Calculated properties

Al4SnSiS2 (I-4); PET-OMat-S (machine-learned potential); elastic tensor component C44: 37.19 GPa; Poisson's ratio (Hill): 0.274; polycrystalline longitudinal elastic wave velocity vl: 5.834 km s⁻¹; polycrystalline transverse sound velocity: 3.256 km s⁻¹; ΘD (elastic): 376.0 K
Cs2BiOF5 (I4mm, No. 107); SevenNet-l3i5 (machine-learned potential); elastic tensor component C44: 5.29 GPa; Poisson's ratio (Hill): 0.304; polycrystalline longitudinal elastic wave velocity vl: 1.966 km s⁻¹; polycrystalline transverse sound velocity: 1.044 km s⁻¹; ΘD (elastic): 120.0 K
TaCu2 (P63/mmc, No. 194); PET-OMat-S (machine-learned potential); elastic tensor component C44: 33.37 GPa; Poisson's ratio (Hill): 0.427
PdO2 (R-3m); MACE-MPA-0+D3(BJ) (machine-learned potential); elastic tensor component C44: 17.43 GPa; Poisson's ratio (Hill): 0.269
Mg3CuNi2In3 (P-62m); MACE-MPA-0 (machine-learned potential); elastic tensor component C44: 32.62 GPa; Poisson's ratio (Hill): 0.318; polycrystalline longitudinal elastic wave velocity vl: 4.091 km s⁻¹; polycrystalline transverse sound velocity: 2.113 km s⁻¹; ΘD (elastic): 270.5 K
Y2MoO6 (I-42m, No. 121); PET-OMat-S (machine-learned potential); elastic tensor component C44: 40.62 GPa; Poisson's ratio (Hill): 0.336; polycrystalline longitudinal elastic wave velocity vl: 6.161 km s⁻¹; polycrystalline transverse sound velocity: 3.066 km s⁻¹; ΘD (elastic): 420.7 K
Ca3Mg3In2 (P-62m); DFT (PBEsol); elastic tensor component C44: 24.83 GPa; Poisson's ratio (Hill): 0.312; polycrystalline longitudinal elastic wave velocity vl: 4.067 km s⁻¹; polycrystalline transverse sound velocity: 2.124 km s⁻¹; ΘD (elastic): 231.7 K
BaRh3Ge2 (P6/mmm); DFT (PBEsol); elastic tensor component C44: 78.06 GPa; orientationally averaged unscreened plasma frequency: 4.339 eV; intraband plasma frequency ωp (E ∥ ab): 2.714 eV; ħω_p,c: 6.462 eV; direction-averaged resistivity scaling figure of merit (ρ0λ): 18.36 10⁻¹⁶ Ω m²; bulk resistivity × MFP, basal plane: 36.87 10⁻¹⁶ Ω m²
LuTaP2 (P63/mmc, No. 194); SevenNet-0 (machine-learned potential); elastic tensor component C44: 56.69 GPa; Poisson's ratio (Hill): 0.416; polycrystalline longitudinal elastic wave velocity vl: 3.870 km s⁻¹; polycrystalline transverse sound velocity: 1.469 km s⁻¹; ΘD (elastic): 191.8 K
In5N2PAs2 (R3m); PET-OMAD-S (machine-learned potential); elastic tensor component C44: 25.16 GPa; Poisson's ratio (Hill): 0.328; HV (empirical estimate): 4.234 GPa; polycrystalline longitudinal elastic wave velocity vl: 4.321 km s⁻¹; polycrystalline transverse sound velocity: 2.184 km s⁻¹; ΘD (elastic): 259.7 K
YScCS (P-6m2, No. 187); PET-OMAD-S (machine-learned potential); elastic tensor component C44: 86.24 GPa; Poisson's ratio (Hill): 0.214; polycrystalline longitudinal elastic wave velocity vl: 7.100 km s⁻¹; polycrystalline transverse sound velocity: 4.281 km s⁻¹; ΘD (elastic): 551.2 K
W5NbAl2 (P-4m2, No. 115); PET-OMAD-S (machine-learned potential); elastic tensor component C44: 93.98 GPa; Poisson's ratio (Hill): 0.283; polycrystalline longitudinal elastic wave velocity vl: 5.178 km s⁻¹; polycrystalline transverse sound velocity: 2.848 km s⁻¹; ΘD (elastic): 379.2 K
BeCdHgTe3 (P3m1, No. 156); PET-OMat-S (machine-learned potential); elastic tensor component C44: 15.38 GPa; Poisson's ratio (Hill): 0.322; polycrystalline longitudinal elastic wave velocity vl: 3.115 km s⁻¹; polycrystalline transverse sound velocity: 1.597 km s⁻¹; ΘD (elastic): 168.0 K
Na2CdSTe (P3m1, No. 156); MACE-MPA-0 (machine-learned potential); elastic tensor component C44: 10.70 GPa; Poisson's ratio (Hill): 0.295; polycrystalline longitudinal elastic wave velocity vl: 3.201 km s⁻¹; polycrystalline transverse sound velocity: 1.725 km s⁻¹; ΘD (elastic): 189.8 K
CsNa2BN2 (I4/mmm, No. 139); PET-OMAD-S (machine-learned potential); elastic tensor component C44: 20.65 GPa; Poisson's ratio (Hill): 0.280; polycrystalline longitudinal elastic wave velocity vl: 4.438 km s⁻¹; polycrystalline transverse sound velocity: 2.452 km s⁻¹; ΘD (elastic): 319.9 K
CrZnAl2 (I-4m2, No. 119); hybrid DFT (HSE06) (remark: doubtful: a missing or small moment may come from starting with too little spin, or none); elastic tensor component C44: 109.7 GPa
MgLa2InN (P4/mmm, No. 123); SevenNet-l3i5 (machine-learned potential); elastic tensor component C44: 36.79 GPa; Poisson's ratio (Hill): 0.326; polycrystalline longitudinal elastic wave velocity vl: 4.267 km s⁻¹; polycrystalline transverse sound velocity: 2.167 km s⁻¹; ΘD (elastic): 250.3 K
MgAgInAl (Cm, No. 8); MACE-MPA-0 (machine-learned potential); elastic tensor component C44: 15.78 GPa; Poisson's ratio (Hill): 0.350; polycrystalline longitudinal elastic wave velocity vl: 3.732 km s⁻¹; polycrystalline transverse sound velocity: 1.793 km s⁻¹; ΘD (elastic): 215.2 K
TaCo2B2 (I4/mmm, No. 139); SevenNet-l3i5 (machine-learned potential); elastic tensor component C44: 108.2 GPa; Poisson's ratio (Hill): 0.339; polycrystalline longitudinal elastic wave velocity vl: 6.326 km s⁻¹; polycrystalline transverse sound velocity: 3.126 km s⁻¹; ΘD (elastic): 489.3 K
B2 ScPt (Pm-3m); DFT (r2SCAN); elastic tensor component C44: 55.63 GPa; Poisson's ratio (Hill): 0.367; polycrystalline longitudinal elastic wave velocity vl: 4.328 km s⁻¹; polycrystalline transverse sound velocity: 1.981 km s⁻¹; ΘD (elastic): 254.8 K [observed: Debye temperature = 227 K (CsCl type, calorimetric, extrapolated to 0 K)]
Ga3Al4As7 (I-4m2); PET-MAD-S 1.6+D3(BJ) (machine-learned potential); elastic tensor component C44: 52.81 GPa; Poisson's ratio (Hill): 0.253; HV (empirical estimate): 6.094 GPa; polycrystalline longitudinal elastic wave velocity vl: 5.251 km s⁻¹; polycrystalline transverse sound velocity: 3.018 km s⁻¹; ΘD (elastic): 353.4 K
CaSc2Ni3 (P4/mmm, No. 123); PET-OMat-S (machine-learned potential); elastic tensor component C44: 29.94 GPa; Poisson's ratio (Hill): 0.311; polycrystalline longitudinal elastic wave velocity vl: 4.969 km s⁻¹; polycrystalline transverse sound velocity: 2.603 km s⁻¹; ΘD (elastic): 335.8 K
Mg2LaTaSe6 (R-3, No. 148); PET-OMat-S (machine-learned potential); elastic tensor component C44: 29.48 GPa; Poisson's ratio (Hill): 0.289; polycrystalline longitudinal elastic wave velocity vl: 3.933 km s⁻¹; polycrystalline transverse sound velocity: 2.142 km s⁻¹; ΘD (elastic): 238.9 K
CdHg3SeTe3 (R3m, No. 160); DFT (PBEsol); elastic tensor component C44: 11.55 GPa; Poisson's ratio (Hill): 0.358; polycrystalline longitudinal elastic wave velocity vl: 2.878 km s⁻¹; polycrystalline transverse sound velocity: 1.354 km s⁻¹; ΘD (elastic): 141.6 K